Relaxed structures from a DFT study of interstitial Cu at the coherent twin boundary on (111) in BAs (F-43m); a rotation twin

They can include metastable forms, forms that only their symmetry keeps from distorting, and reference structures, such as a clean host or a free molecule. Many lattices were held, and may come from another functional. Learned potentials proposed many of the starting structures, and made any amorphous part.

A periodic cell with the fault and a point defect at one site (144 As, 144 B and 1 Cu atoms, charge +1), relaxed in r2SCAN:
289
Lattice="10.1538 -5.8623 0 0 11.7246 0 0 0 33.2042" pbc="T T T"
As 5.078 -2.932 2.038
As 8.454 -2.929 2.029
As 3.387 -0.01 2.029
As 6.767 0 2.035
As 10.148 0.005 2.029
As 1.693 2.93 2.033
As 5.085 2.933 2.029
As 8.462 2.93 2.038
As 3.392 5.867 2.029
As 6.772 5.863 2.035
As 10.153 5.853 2.029
As 1.693 8.79 2.035
B 10.149 -3.913 2.698
B 5.08 -0.979 2.733
B 8.459 -0.976 2.726
B 3.391 1.95 2.698
B 6.772 1.952 2.732
B 1.693 4.891 2.698
B 5.08 4.886 2.726
B 8.46 4.883 2.732
B 0.001 7.818 2.732
B 3.386 7.818 2.732
B 6.768 7.815 2.732
B 1.693 10.743 2.726
As 10.088 -3.947 4.756
As 5.081 -0.986 4.807
As 8.435 -0.963 4.797
As 3.451 1.915 4.757
As 6.779 1.954 4.807
As 10.149 1.961 4.807
As 5.103 4.899 4.798
As 8.458 4.876 4.807
As 1.692 4.962 4.756
As 3.391 7.823 4.807
As 6.761 7.816 4.807
As 1.692 10.717 4.797
B 3.391 -1.955 5.507
B 6.766 -1.96 5.507
B 10.102 -1.924 5.485
B 1.693 0.917 5.485
B 5.109 0.958 5.513
B 8.465 0.982 5.507
B 3.437 3.938 5.485
B 6.774 3.902 5.507
B 10.148 3.907 5.507
B 5.075 6.844 5.507
B 8.431 6.82 5.513
B 1.693 6.876 5.513
Cu 1.692 2.93 6.172
As 6.759 -1.953 7.58
As 10.091 -1.918 7.63
As 1.693 0.904 7.629
As 5.082 0.973 7.583
As 8.455 0.985 7.58
As 3.448 3.944 7.629
As 6.78 3.909 7.58
As 10.15 3.898 7.58
As 1.692 6.845 7.583
As 5.083 6.847 7.58
As 8.456 6.836 7.583
As 3.388 9.761 7.58
B 5.077 -2.931 8.278
B 8.432 -2.943 8.29
B 3.41 -0.02 8.29
B 6.772 -0.002 8.279
B 10.149 0.031 8.29
B 1.693 2.931 8.329
B 5.107 2.919 8.29
B 8.462 2.931 8.278
B 10.129 5.842 8.29
B 3.389 5.894 8.29
B 6.767 5.861 8.279
B 1.693 8.796 8.279
As 5.077 -2.931 10.373
As 8.454 -2.934 10.381
As 3.391 -0.004 10.381
As 6.771 -0.001 10.374
As 1.692 2.932 10.401
As 5.084 2.928 10.381
As 8.462 2.932 10.373
As -0.001 5.871 10.381
As 3.385 5.871 10.381
As 6.767 5.861 10.373
As 10.147 5.858 10.381
As 1.692 8.796 10.374
B 6.766 -1.953 11.071
B 10.148 -1.951 11.07
B 1.692 0.971 11.069
B 5.081 0.975 11.073
B 8.459 0.98 11.071
B 3.39 3.912 11.069
B 6.772 3.909 11.071
B 10.153 3.906 11.071
B 1.692 6.845 11.073
B 5.079 6.842 11.071
B 8.457 6.837 11.073
B 3.386 9.768 11.071
As 8.46 -4.885 13.14
As 3.385 -1.954 13.139
As 6.768 -1.953 13.139
As 10.152 -1.952 13.139
As 1.692 0.976 13.139
As 5.078 0.977 13.14
As 8.461 0.979 13.139
As 3.387 3.911 13.139
As 6.771 3.91 13.139
As 1.692 6.842 13.14
As 5.078 6.841 13.139
As 0 9.77 13.139
B 6.769 -3.907 13.827
B 5.076 -0.977 13.827
B 8.459 -0.975 13.827
B 0 1.955 13.824
B 3.385 1.955 13.824
B 6.769 1.956 13.827
B 1.692 4.887 13.825
B 5.078 4.887 13.826
B 8.462 4.886 13.827
B -0.001 7.817 13.827
B 3.385 7.817 13.827
B 1.692 10.747 13.826
As 6.769 -3.907 15.898
As 1.692 -0.976 15.898
As 5.077 -0.976 15.898
As 8.461 -0.976 15.898
As 0 1.955 15.897
As 3.385 1.955 15.897
As 6.769 1.955 15.898
As 1.692 4.886 15.897
As 5.077 4.886 15.898
As 8.462 4.886 15.898
As 0 7.817 15.898
As 3.385 7.817 15.898
B 5.077 -2.93 16.586
B 8.462 -2.93 16.585
B 0 0.001 16.585
B 3.384 0.001 16.585
B 6.769 0.001 16.585
B 1.692 2.932 16.585
B 5.077 2.932 16.585
B 8.462 2.932 16.586
B 0 5.863 16.585
B 3.385 5.863 16.585
B 6.769 5.863 16.585
B 1.692 8.794 16.585
As 5.077 -2.93 18.657
As 8.462 -2.931 18.657
As 0 0.001 18.657
As 3.385 0.001 18.657
As 6.77 0.001 18.657
As 1.693 2.932 18.656
As 5.077 2.932 18.656
As 8.462 2.932 18.657
As 0.001 5.863 18.657
As 3.385 5.863 18.657
As 6.769 5.863 18.657
As 1.693 8.794 18.657
B 8.462 -4.885 19.345
B 3.385 -1.953 19.344
B 6.769 -1.954 19.344
B 1.692 0.978 19.345
B 5.077 0.978 19.345
B 8.462 0.978 19.344
B 0 3.909 19.345
B 3.385 3.909 19.345
B 6.769 3.909 19.344
B 1.692 6.84 19.345
B 5.077 6.84 19.345
B 0 9.771 19.344
As 8.462 -4.885 21.416
As 3.385 -1.954 21.415
As 6.77 -1.954 21.416
As 1.693 0.978 21.416
As 5.077 0.977 21.416
As 8.462 0.977 21.416
As 0.001 3.908 21.416
As 3.385 3.908 21.416
As 6.769 3.909 21.416
As 1.693 6.84 21.416
As 5.077 6.84 21.416
As 0 9.771 21.415
B 6.769 -3.908 22.104
B 1.692 -0.977 22.104
B 5.077 -0.977 22.104
B 8.462 -0.977 22.104
B 0 1.954 22.105
B 3.385 1.954 22.104
B 6.769 1.954 22.104
B 1.692 4.886 22.104
B 5.077 4.885 22.104
B 8.462 4.885 22.104
B 0 7.817 22.104
B 3.385 7.817 22.104
As 6.77 -3.908 24.173
As 1.693 -0.977 24.173
As 5.077 -0.977 24.173
As 8.462 -0.977 24.173
As 0.001 1.954 24.174
As 3.385 1.954 24.174
As 6.77 1.954 24.173
As 1.693 4.886 24.174
As 5.078 4.886 24.173
As 8.462 4.885 24.173
As 0.001 7.817 24.173
As 3.385 7.817 24.173
B 5.077 -2.931 24.863
B 8.462 -2.931 24.863
B 0.001 0 24.863
B 3.385 0 24.863
B 6.77 0 24.863
B 1.693 2.931 24.864
B 5.078 2.931 24.863
B 8.462 2.931 24.863
B 0 5.863 24.863
B 3.385 5.862 24.864
B 6.77 5.862 24.863
B 1.693 8.794 24.863
As 5.077 -2.931 26.956
As 8.462 -2.931 26.956
As 0.001 0 26.956
As 3.385 0 26.956
As 6.77 0 26.955
As 1.693 2.931 26.956
As 5.077 2.932 26.956
As 8.462 2.931 26.956
As 0 5.862 26.955
As 3.385 5.862 26.956
As 6.77 5.863 26.955
As 1.693 8.794 26.955
B 6.77 -3.908 27.65
B 5.077 -0.976 27.65
B 6.77 1.954 27.65
B 8.462 4.886 27.65
B 0.001 7.817 27.65
B 3.385 7.817 27.65
B 1.693 -0.977 27.651
B 8.462 -0.976 27.65
B 0.001 1.954 27.65
B 3.385 1.954 27.65
B 1.693 4.886 27.65
B 5.078 4.886 27.651
As 6.77 -3.908 29.717
As 1.693 -0.977 29.718
As 5.077 -0.977 29.717
As 8.462 -0.977 29.718
As 0.001 1.954 29.717
As 3.385 1.954 29.717
As 6.77 1.954 29.717
As 1.693 4.885 29.718
As 5.078 4.885 29.718
As 8.462 4.885 29.717
As 0 7.816 29.717
As 3.385 7.816 29.717
B 8.462 -4.885 30.406
B 3.385 -1.955 30.406
B 6.769 -1.954 30.406
B 1.693 0.977 30.407
B 5.078 0.977 30.406
B 8.462 0.978 30.406
B 0.001 3.908 30.407
B 3.385 3.908 30.407
B 6.771 3.909 30.406
B 1.693 6.839 30.406
B 5.078 6.84 30.406
B 0 9.77 30.406
As 8.462 -4.886 32.477
As 6.768 -1.954 32.476
As 1.693 0.975 32.477
As 5.077 0.976 32.476
As 8.46 0.978 32.476
As -0.001 3.908 32.477
As 3.386 3.908 32.477
As 6.772 3.908 32.476
As 1.693 6.838 32.476
As 5.079 6.84 32.476
As 0 9.767 32.476
As 3.385 9.767 32.476
B 5.078 -2.932 33.169
B 8.459 -2.931 33.164
B 3.386 -0.004 33.164
B 6.769 0 33.168
B 10.152 0.001 33.164
B 1.693 2.931 33.166
B 5.08 2.932 33.164
B 8.462 2.93 33.169
B 3.388 5.864 33.164
B 6.771 5.862 33.168
B 1.693 8.792 33.168
B 0 11.721 33.164

A periodic cell with the fault and a point defect at one site (144 As, 144 B and 1 Cu atoms, charge +1), relaxed in r2SCAN:
289
Lattice="10.1538 -5.8623 0 0 11.7246 0 0 0 33.2042" pbc="T T T"
As 8.459 -2.932 2.043
As 0 0 2.04
As 3.381 -0.01 2.034
As 6.768 -0.01 2.034
As 10.149 0 2.04
As 1.681 2.933 2.034
As 5.075 2.93 2.038
As 8.467 2.933 2.034
As 3.375 5.867 2.034
As 6.773 5.866 2.034
As 1.69 8.792 2.043
As 5.074 8.789 2.04
B 6.767 -3.907 2.737
B 10.15 -3.91 2.737
B 5.074 -0.982 2.73
B 8.461 -0.979 2.737
B 3.376 1.95 2.702
B 6.773 1.95 2.703
B 1.687 4.886 2.73
B 5.074 4.891 2.703
B 8.462 4.886 2.731
B -0.001 7.815 2.737
B 3.382 7.817 2.737
B 1.688 10.745 2.737
As 6.772 -3.903 4.812
As 10.141 -3.909 4.812
As 5.074 -1.008 4.802
As 8.462 -0.987 4.812
As 3.315 1.914 4.761
As 6.832 1.914 4.762
As 1.663 4.899 4.802
As 8.483 4.898 4.803
As 5.073 4.96 4.762
As 0.006 7.816 4.812
As 3.376 7.822 4.812
As 1.685 10.737 4.812
B 8.456 -4.882 5.512
B 6.772 -1.956 5.512
B 10.147 -1.96 5.512
B 5.074 0.915 5.49
B 1.658 0.957 5.517
B 8.49 0.958 5.517
B 3.329 3.937 5.49
B 6.817 3.936 5.491
B 1.692 6.844 5.512
B 5.074 6.874 5.517
B 0 9.764 5.512
B 3.376 9.768 5.512
Cu 5.068 2.929 6.182
As 8.465 -4.88 7.585
As 6.77 -1.966 7.585
As 10.141 -1.955 7.585
As 5.074 0.902 7.635
As 1.684 0.972 7.587
As 8.464 0.972 7.587
As 3.318 3.943 7.635
As 6.828 3.942 7.635
As 1.683 6.846 7.585
As 5.074 6.844 7.587
As 0.006 9.77 7.585
As 3.377 9.759 7.585
B 5.074 -2.93 8.284
B 8.458 -2.933 8.282
B 3.357 -0.021 8.295
B 6.792 -0.022 8.295
B 1.659 2.917 8.295
B 5.073 2.929 8.334
B 8.488 2.917 8.295
B 0 5.859 8.284
B 3.377 5.893 8.295
B 6.771 5.892 8.295
B 10.148 5.859 8.283
B 1.689 8.792 8.282
As 8.458 -2.933 10.377
As 3.375 -0.006 10.386
As 6.773 -0.007 10.387
As 10.153 -0.003 10.379
As 1.682 2.925 10.386
As 5.074 2.929 10.407
As 8.466 2.925 10.386
As 3.381 5.869 10.387
As 6.767 5.869 10.386
As 10.148 5.859 10.378
As 1.689 8.792 10.377
As 5.074 8.794 10.378
B 8.46 -4.885 11.075
B 6.767 -1.959 11.076
B 10.147 -1.956 11.075
B 1.684 0.972 11.078
B 5.074 0.968 11.075
B 8.463 0.973 11.078
B 3.376 3.91 11.075
B 6.772 3.91 11.074
B 1.687 6.84 11.076
B 5.074 6.843 11.078
B 0 9.769 11.075
B 3.38 9.766 11.076
As 6.767 -1.957 13.144
As 10.15 -1.955 13.144
As 1.688 0.975 13.145
As 5.074 0.973 13.144
As 8.461 0.975 13.146
As 3.38 3.908 13.145
As 6.769 3.908 13.144
As 10.153 3.907 13.144
As 1.689 6.839 13.144
As 5.075 6.84 13.145
As 8.46 6.839 13.144
As 3.382 9.767 13.144
B 10.151 -3.909 13.832
B 5.074 -0.981 13.831
B 8.458 -0.979 13.832
B 3.381 1.952 13.829
B 6.767 1.952 13.829
B 10.151 1.953 13.832
B 1.688 4.885 13.831
B 5.074 4.884 13.829
B 8.461 4.885 13.831
B 3.381 7.815 13.832
B 6.768 7.815 13.832
B 1.69 10.745 13.832
As 10.152 -3.909 15.903
As 5.075 -0.979 15.902
As 8.459 -0.979 15.902
As 3.383 1.953 15.901
As 6.767 1.953 15.901
As 10.152 1.953 15.903
As 1.69 4.884 15.902
As 5.075 4.884 15.901
As 8.46 4.884 15.902
As 3.382 7.815 15.903
As 6.768 7.815 15.903
As 1.69 10.746 15.903
B 8.46 -2.932 16.591
B 3.383 -0.001 16.589
B 6.767 -0.001 16.589
B 10.151 -0.001 16.59
B 1.69 2.93 16.589
B 5.075 2.93 16.589
B 8.459 2.93 16.589
B 3.382 5.861 16.589
B 6.767 5.861 16.589
B 10.152 5.861 16.59
B 1.69 8.792 16.591
B 5.075 8.792 16.59
As 8.459 -2.933 18.662
As 3.382 -0.001 18.661
As 6.767 -0.001 18.661
As 10.151 -0.001 18.661
As 1.69 2.93 18.661
As 5.075 2.93 18.661
As 8.459 2.93 18.661
As 3.382 5.861 18.661
As 6.767 5.861 18.661
As 10.152 5.861 18.661
As 1.69 8.792 18.662
As 5.075 8.792 18.661
B 6.767 -1.956 19.349
B 10.151 -1.956 19.349
B 1.69 0.976 19.349
B 5.074 0.976 19.349
B 8.459 0.976 19.349
B 3.382 3.907 19.349
B 6.767 3.907 19.349
B 10.151 3.907 19.349
B 1.69 6.838 19.349
B 5.074 6.838 19.349
B 8.459 6.838 19.349
B 3.382 9.769 19.349
As 6.766 -1.956 21.42
As 10.151 -1.956 21.42
As 1.689 0.975 21.42
As 5.074 0.975 21.42
As 8.458 0.975 21.42
As 3.382 3.906 21.42
As 6.766 3.907 21.42
As 10.151 3.906 21.42
As 1.689 6.838 21.42
As 5.074 6.838 21.42
As 8.458 6.838 21.42
As 3.382 9.769 21.42
B 10.151 -3.91 22.109
B 5.074 -0.979 22.108
B 8.458 -0.979 22.109
B 3.381 1.952 22.108
B 6.766 1.952 22.108
B 10.151 1.952 22.108
B 1.689 4.883 22.108
B 5.074 4.883 22.108
B 8.458 4.883 22.109
B 3.381 7.814 22.109
B 6.766 7.815 22.109
B 1.689 10.746 22.108
As 10.15 -3.91 24.178
As 5.073 -0.979 24.178
As 8.458 -0.979 24.178
As 3.381 1.952 24.178
As 6.766 1.952 24.178
As 10.15 1.952 24.178
As 1.689 4.883 24.178
As 5.074 4.883 24.178
As 8.458 4.883 24.178
As 3.381 7.814 24.178
As 6.766 7.814 24.178
As 1.689 10.745 24.178
B 8.458 -2.933 24.868
B 3.381 -0.002 24.868
B 6.765 -0.002 24.868
B 10.15 -0.002 24.868
B 1.689 2.929 24.868
B 5.073 2.929 24.868
B 8.458 2.929 24.868
B 3.381 5.86 24.868
B 6.766 5.86 24.868
B 10.15 5.86 24.868
B 1.689 8.791 24.868
B 5.073 8.791 24.868
As 8.458 -2.933 26.96
As 3.382 -0.002 26.96
As 6.766 -0.002 26.96
As 10.15 -0.002 26.96
As 1.689 2.929 26.96
As 5.074 2.929 26.96
As 8.458 2.929 26.96
As 3.381 5.86 26.96
As 6.766 5.86 26.96
As 10.151 5.861 26.96
As 1.689 8.792 26.96
As 5.074 8.792 26.96
B 10.151 -3.91 27.654
B 5.074 -0.979 27.655
B 8.458 -0.979 27.654
B 3.382 1.952 27.655
B 6.766 1.952 27.655
B 10.151 1.953 27.654
B 1.689 4.884 27.655
B 5.074 4.884 27.655
B 8.459 4.884 27.655
B 3.382 7.814 27.654
B 6.766 7.814 27.654
B 1.689 10.746 27.654
As 10.151 -3.909 29.721
As 5.074 -0.979 29.722
As 8.458 -0.978 29.721
As 3.382 1.953 29.722
As 6.767 1.953 29.722
As 10.151 1.953 29.721
As 1.689 4.884 29.722
As 5.074 4.884 29.722
As 8.459 4.884 29.722
As 3.382 7.815 29.721
As 6.767 7.815 29.721
As 1.69 10.746 29.721
B 6.767 -1.956 30.411
B 10.15 -1.955 30.41
B 1.69 0.976 30.411
B 5.074 0.976 30.411
B 8.459 0.976 30.411
B 3.382 3.907 30.411
B 6.767 3.907 30.411
B 10.152 3.907 30.411
B 1.689 6.839 30.411
B 5.074 6.838 30.411
B 8.46 6.839 30.411
B 3.382 9.768 30.41
As 8.461 -4.885 32.481
As 6.767 -1.958 32.481
As 10.149 -1.954 32.48
As 1.69 0.976 32.481
As 5.074 0.974 32.482
As 8.459 0.976 32.481
As 3.381 3.908 32.482
As 6.768 3.908 32.481
As 1.688 6.839 32.481
As 5.074 6.838 32.481
As 0 9.77 32.481
As 3.382 9.767 32.48
B 8.459 -2.932 33.174
B 3.382 -0.004 33.169
B 6.767 -0.004 33.169
B 10.15 -0.001 33.173
B 1.687 2.931 33.169
B 5.075 2.93 33.17
B 8.462 2.931 33.169
B 3.38 5.863 33.169
B 6.769 5.863 33.169
B 10.152 5.862 33.173
B 1.69 8.792 33.174
B 5.074 8.791 33.173

A periodic cell with the fault and a point defect at one site (144 As, 144 B and 1 Cu atoms, charge +1), relaxed in r2SCAN:
289
Lattice="10.1538 -5.8623 0 0 11.7246 0 0 0 33.2042" pbc="T T T"
As 5.08 -2.93 2.044
As 8.464 -2.929 2.044
As 0.003 0.002 2.043
As 3.387 0.002 2.044
As 6.772 0.002 2.043
As 1.695 2.933 2.044
As 5.08 2.933 2.045
As 8.465 2.933 2.044
As 0.002 5.864 2.044
As 3.388 5.864 2.043
As 6.773 5.864 2.044
As 1.695 8.795 2.044
B 6.772 -3.906 2.734
B 1.695 -0.976 2.733
B 5.08 -0.976 2.733
B 8.464 -0.975 2.733
B 0.003 1.956 2.733
B 3.388 1.956 2.734
B 6.773 1.956 2.733
B 1.695 4.888 2.733
B 5.081 4.888 2.733
B 8.466 4.888 2.733
B 0.003 7.818 2.734
B 3.388 7.817 2.733
As 6.773 -3.906 4.805
As 1.695 -0.977 4.803
As 5.081 -0.977 4.803
As 8.463 -0.974 4.803
As 0.001 1.957 4.803
As 3.388 1.956 4.805
As 6.775 1.957 4.803
As 1.694 4.889 4.803
As 5.082 4.889 4.803
As 8.467 4.889 4.803
As 0.003 7.819 4.805
As 3.388 7.816 4.803
B 8.464 -4.883 5.496
B 3.388 -1.955 5.49
B 6.773 -1.953 5.496
B 1.694 0.978 5.49
B 5.083 0.978 5.49
B 8.466 0.98 5.496
B 0.001 3.912 5.49
B 3.388 3.913 5.49
B 6.776 3.912 5.49
B 1.695 6.842 5.496
B 5.081 6.842 5.496
B 0.004 9.772 5.496
As 8.464 -4.882 7.566
As 6.773 -1.954 7.566
As 10.149 -1.948 7.558
As 1.69 0.976 7.558
As 5.087 0.976 7.557
As 8.467 0.98 7.567
As 3.388 3.917 7.557
As 6.781 3.915 7.558
As 1.694 6.842 7.566
As 5.082 6.842 7.567
As 0.004 9.771 7.566
As 3.388 9.763 7.558
B 3.389 -0.002 8.227
B 1.693 2.935 8.227
B 5.084 2.935 8.227
B 5.081 -2.93 8.263
B 8.464 -2.93 8.263
B 0 0 8.258
B 6.778 -0.001 8.258
B 8.467 2.933 8.263
B 0.004 5.865 8.263
B 3.388 5.87 8.258
B 6.773 5.865 8.263
B 1.695 8.795 8.263
As 3.389 -0.07 10.307
As 1.634 2.97 10.307
As 5.144 2.97 10.307
As 5.086 -2.936 10.36
As 8.457 -2.929 10.359
As 6.798 -0.012 10.351
As 8.475 2.933 10.36
As 0 5.872 10.36
As 3.389 5.892 10.351
As 6.778 5.873 10.36
As 10.134 5.851 10.352
As 1.692 8.788 10.359
B 1.649 0.952 11.042
B 5.13 0.951 11.041
B 3.388 3.966 11.041
B 8.462 -4.878 11.065
B 6.77 -1.957 11.065
B 10.128 -1.935 11.068
B 8.469 0.984 11.065
B 6.804 3.928 11.068
B 1.69 6.842 11.065
B 5.087 6.842 11.065
B 3.388 9.738 11.068
B 0.007 9.767 11.065
Cu 3.392 1.956 11.773
As 6.78 -1.961 13.136
As 10.152 -1.949 13.137
As 8.476 0.978 13.136
As 6.779 3.913 13.137
As 10.151 3.902 13.136
As 8.455 6.84 13.136
As 1.692 6.851 13.136
As 5.085 6.851 13.136
As 3.388 9.766 13.137
As 1.632 0.942 13.19
As 5.146 0.941 13.19
As 3.388 3.986 13.19
B 6.773 -3.906 13.833
B 10.127 -3.894 13.844
B 5.085 -1.009 13.844
B 8.463 -0.973 13.832
B 6.804 1.969 13.844
B 1.669 4.908 13.844
B 5.107 4.908 13.844
B 8.467 4.889 13.832
B 0.004 7.819 13.833
B 3.388 7.815 13.832
B 1.691 10.716 13.844
B 3.388 1.956 13.896
As 6.773 -3.906 15.907
As 10.15 -3.904 15.915
As 5.082 -0.983 15.915
As 8.465 -0.975 15.906
As 3.388 1.956 15.94
As 6.78 1.959 15.915
As 1.69 4.892 15.915
As 5.086 4.892 15.915
As 8.466 4.887 15.906
As 0.004 7.818 15.907
As 3.388 7.818 15.906
As 1.694 10.742 15.915
B 8.46 -2.927 16.601
B 0.002 0.001 16.596
B 3.388 -0.006 16.602
B 6.774 0.001 16.597
B 10.153 0.004 16.601
B 1.689 2.937 16.602
B 5.087 2.937 16.602
B 8.47 2.936 16.6
B 3.388 5.866 16.596
B 6.777 5.867 16.6
B 1.695 8.79 16.601
B 5.08 8.79 16.601
As 5.08 -2.932 18.672
As 8.463 -2.928 18.672
As 0.003 0.002 18.67
As 3.388 -0.001 18.673
As 6.773 0.002 18.67
As 1.693 2.934 18.673
As 5.083 2.934 18.673
As 8.467 2.934 18.671
As 0.001 5.865 18.672
As 3.388 5.864 18.67
As 6.774 5.865 18.671
As 1.696 8.793 18.672
B 8.465 -4.883 19.359
B 3.388 -1.955 19.359
B 6.771 -1.952 19.359
B 1.695 0.978 19.358
B 5.08 0.978 19.357
B 8.464 0.98 19.359
B 0.001 3.911 19.359
B 3.388 3.91 19.358
B 6.775 3.911 19.359
B 1.695 6.84 19.359
B 5.08 6.84 19.359
B 0.004 9.772 19.359
As 8.465 -4.883 21.43
As 3.388 -1.953 21.43
As 6.772 -1.952 21.43
As 1.695 0.978 21.429
As 5.08 0.979 21.429
As 8.464 0.979 21.43
As 0.002 3.91 21.43
As 3.388 3.91 21.429
As 6.773 3.91 21.43
As 1.695 6.841 21.43
As 5.08 6.84 21.43
As 0.003 9.772 21.43
B 6.772 -3.907 22.117
B 1.695 -0.976 22.117
B 5.079 -0.976 22.117
B 8.464 -0.975 22.117
B 0.003 1.956 22.117
B 3.387 1.956 22.116
B 6.772 1.956 22.117
B 1.695 4.887 22.117
B 5.08 4.887 22.117
B 8.465 4.887 22.117
B 0.003 7.818 22.117
B 3.387 7.817 22.117
As 6.772 -3.907 24.186
As 1.695 -0.976 24.187
As 5.079 -0.976 24.187
As 8.464 -0.976 24.187
As 0.003 1.956 24.187
As 3.387 1.955 24.186
As 6.771 1.956 24.187
As 1.695 4.887 24.187
As 5.079 4.887 24.187
As 8.464 4.887 24.187
As 0.002 7.818 24.186
As 3.387 7.818 24.187
B 5.079 -2.93 24.876
B 8.464 -2.93 24.876
B 0.002 0.001 24.876
B 3.387 0.001 24.876
B 6.771 0.001 24.876
B 1.695 2.932 24.876
B 5.079 2.932 24.876
B 8.464 2.932 24.876
B 0.002 5.864 24.876
B 3.387 5.864 24.876
B 6.772 5.864 24.876
B 1.694 8.795 24.875
As 5.079 -2.93 26.968
As 8.463 -2.93 26.968
As 0.002 0.001 26.968
As 3.386 0.001 26.968
As 6.771 0.001 26.968
As 1.694 2.932 26.968
As 5.079 2.932 26.968
As 8.463 2.932 26.968
As 0.002 5.863 26.968
As 3.386 5.863 26.968
As 6.771 5.863 26.968
As 1.694 8.794 26.968
B 6.771 -3.907 27.661
B 1.694 -0.976 27.662
B 5.079 -0.976 27.662
B 8.464 -0.976 27.661
B 0.002 1.955 27.661
B 3.387 1.955 27.662
B 6.771 1.955 27.661
B 1.695 4.886 27.662
B 5.079 4.886 27.661
B 8.464 4.886 27.662
B 0.002 7.817 27.661
B 3.387 7.818 27.661
As 6.771 -3.907 29.729
As 1.695 -0.976 29.729
As 5.079 -0.976 29.729
As 8.464 -0.976 29.729
As 0.002 1.955 29.729
As 3.387 1.955 29.729
As 6.771 1.955 29.729
As 1.695 4.886 29.729
As 5.079 4.886 29.729
As 8.464 4.886 29.729
As 0.002 7.818 29.729
As 3.387 7.818 29.729
B 8.464 -4.884 30.417
B 3.387 -1.953 30.418
B 6.772 -1.953 30.418
B 1.695 0.978 30.417
B 5.079 0.979 30.418
B 8.464 0.978 30.417
B 0.002 3.91 30.418
B 3.387 3.91 30.418
B 6.772 3.909 30.418
B 1.695 6.841 30.417
B 5.079 6.841 30.417
B 0.003 9.772 30.417
As 8.464 -4.884 32.488
As 3.387 -1.953 32.488
As 6.772 -1.952 32.488
As 1.695 0.979 32.488
As 5.079 0.979 32.488
As 8.464 0.979 32.488
As 0.002 3.91 32.488
As 3.387 3.91 32.488
As 6.772 3.91 32.488
As 1.695 6.841 32.488
As 5.079 6.841 32.488
As 0.003 9.772 32.488
B 5.08 -2.93 33.177
B 8.464 -2.929 33.177
B 0.003 0.002 33.177
B 3.387 0.002 33.177
B 6.772 0.002 33.177
B 1.695 2.933 33.177
B 5.08 2.933 33.178
B 8.464 2.933 33.177
B 0.002 5.864 33.177
B 3.387 5.864 33.177
B 6.772 5.864 33.177
B 1.695 8.795 33.177
